Computed values

Task: estimate the RPBE//r2SCAN+rVV10 result for the reaction H* + H* → H2(g) (recombinative desorption) at two top atoms that face each other across a trough (Ge-H and Ge-H) on H/Si(110) (surface supercell of 1.25 nm²) (remark: not checked against measurements).
Answer: ΔE$_{rxn}$ (separated products) 1.42 eV, reaction energy, final state = products on the surface before desorption 1.42 eV and desorption energy of the gas-phase product -0.01 eV

Q: What does r2SCAN+rVV10//rev-vdW-DF2 give for the elementary step NH$_{3}$* → NH$_{2}$* + H* on F-covered Ir(211) with 14.6 preadsorbed F atoms per nm² (A = 1.09 nm²) (remark: not checked against measurements; the layer rearranges into a lower form than its reference; the layer rearranges into a higher form than its reference, and a lower one may exist; the layer has a lower arrangement that the search missed)?
A: The reaction energy for separately adsorbed reactants and products is 1.37 eV.

Task: estimate the HSE06-D3(BJ)//r2SCAN+rVV10 result for the reaction O-H* + O-AlCl2* → (O)2AlCl* + HCl (later ligand exchange; following O-H* + AlCl3 → O-AlCl2* + HCl; the grafted Al is bonded to one O and two OH of the surface) on amorphous Ta$_{2}$O$_{5}$ with 4.7×10¹⁴ OH/cm² (surface supercell of 1.27 nm²) (remark: not checked against measurements; one patch of a glass that a learned potential made).
Answer: ΔE$_{rxn}$ (separated products) 1.47 eV, reaction energy, final state = products on the surface before desorption 1.13 eV and desorption energy of the gas-phase product 0.35 eV

Q: What does r2SCAN+rVV10//rev-vdW-DF2 give for the elementary step HI* + F* ⟶ HF* + I* on F-precovered Mo(110) at 10.7 F per nm² (A = 1.12 nm²) (remark: not checked against measurements; an adsorbed state may be short-lived; the layer rearranges into a higher form than its reference, and a lower one may exist; the layer has a lower arrangement that the search missed)?
A: The reaction energy for separately adsorbed reactants and products is -1.11 eV.

Task: estimate the r2SCAN+rVV10 result for the reaction Si-Si + H2 → Si-H + H-Si of one molecule with one Si-Si bond in amorphous hydrogenated silicon-rich nitride (SiN:H) with 13 atomic percent hydrogen (simulation cell Si$_{52}$N$_{56}$H$_{16}$) (at one 2.6 Å bond selected for low transition-state energy, attacked Si coordinated by 2 N and 2 Si, leaving Si by 1 N and 3 Si, its other bonds at 109°, 112° and 126° to the breaking bond) (remark: this method missed its lab check on reaction energies; the glass is a bond-switching model).
Answer: energy change on reaction, starting from the free gas and the gas-free glass (negative when favoured) -0.13 eV

Task: estimate the rev-vdW-DF2 result for the elementary step AlH(CH$_{3}$)$_{2}$* → Al(CH$_{3}$)$_{2}$* + H* over Al/Co-terminated CoAl(110) with 14.3 Al adatoms per nm² (A = 0.91 nm²) (remark: this method puts whole depositions too far uphill; it may split as it lands; an adsorbed state may be short-lived).
Answer: reaction energy for separately adsorbed reactants and products 0.13 eV

Task: estimate the HSE06-D3(BJ)//r2SCAN+rVV10 result for the ligand transfer Cl* + Si(CH3)3(NMe2) → NMe2* + SiCl(CH3)3, which hands NMe2 to a top Hf atom (originally bonded to 4 O and 3 Cl) on m-HfO$_{2}$($\bar{1}$11) chlorinated to 9.2 Cl per nm² (cell area 1.31 nm²) (remark: not checked against measurements; a far lower form of the product probably exists; includes the strain of a crowded layer; the product has a lower form).
Answer: reaction energy ΔE = E(separated products) − E(separated reactants) 1.51 eV and desorption energy of the volatile product 0.56 eV

Task: estimate the rev-vdW-DF2 result for Mo–N(CH$_{3}$)$_{2}$ bond scission in Mo(N(CH$_{3}$)$_{2}$)2* giving Mo(N(CH$_{3}$)$_{2}$)* + N(CH$_{3}$)$_{2}$* on Si-terminated Mo$_{5}$Si$_{3}$(110) (remark: this method puts whole depositions too far uphill).
Answer: reaction energy for separately adsorbed reactants and products -0.45 eV

Q: What does rev-vdW-DF2 give for SiH$_{2}$Cl$_{2}$* → SiHCl$_{2}$* + H* on Si-terminated PtSi(011) (b < a < c) with 15.8 Si nm⁻² preadsorbed (A = 1.58 nm²) (remark: not checked against measurements; the surface itself rearranges; the layer rearranges into a higher form than its reference, and a lower one may exist; the layer rearranges into a lower form than its reference; an adsorbed state may be short-lived; the search may have missed a lower arrangement of the layer)?
A: The reaction energy for separately adsorbed reactants and products is -1.11 eV.

Q: What does optB88-vdW//rev-vdW-DF2 give for the reaction SiN(CH3)2* + H* → HN(CH3)2* + Si* on Ni/Si-terminated NiSi(010) (axes b < a < c) (remark: not checked against measurements)?
A: The reaction energy for separately adsorbed reactants and products is 0.35 eV.

Task: estimate the optB88-vdW//rev-vdW-DF2 result for Ti(N(CH$_{3}$)$_{2}$)Cl$_{2}$* → TiCl$_{2}$* + N(CH$_{3}$)$_{2}$* on the Si/Ti-terminated Ti$_{5}$Si$_{3}$(0001) surface (remark: this method puts whole depositions too far uphill; the program warned about an electronic state).
Answer: reaction energy for separately adsorbed reactants and products 0.09 eV

Q: What does PBE0-D3(BJ) on r2SCAN+rVV10 geometries give for the reaction La-O + HBr → La-Br + H-O of one molecule with one La-O bond in a-LaAlO$_{3}$ (for one 2.43 Å bond chosen as representative, with 8 O around the La under attack and 4 La around the leaving O, at 103°, 105° and 110° to the bond) (remark: the same calculation in r2SCAN+rVV10 missed its lab check on reaction energies; a learned potential made the glass; other bonds change too; the search is unsure in glasses with a metal; the molecule falls apart with no barrier; the attacked bond doesn't fully break; includes a lasting rearrangement of the glass)?
A: The energy change on reaction, starting from the free gas and the gas-free glass (negative when favoured) is 0.05 eV.